Calculated properties

adsorbed Si3H8 reacting with adsorbed Br to give adsorbed SiH3SiH2SiH2 plus adsorbed HBr on the Si-terminated (10-12) surface of NbSi2 precovered with 6.5 Br per nm², 1.53 nm² cell by optB88-vdW//rev-vdW-DF2 (remark: not checked against measurements; the surface itself rearranges; an adsorbed state may be short-lived) -> reaction energy with each species adsorbed separately 0.65 eV
4H-SiC in P63mc, S on C's site next to Ti on Si's site, 4H polytype, charge +1, spin 1/2, on the quasi-cubic site of C and the quasi-cubic site of Si, about Cs symmetry, nucleus: Si with 4 C at 1.83 to 1.91 Å, 3.23 Å from the atom with the most spin, mean of 2 alike by HSE (remark: not fully relaxed) -> ∫(ρ↑ − ρ↓) dV over the atom's Voronoi cell 0.005 electrons, atomic s spin population ρs (PAW sphere) 0.001 electrons, integrated p spin density inside the atomic PAW sphere 0.002 electrons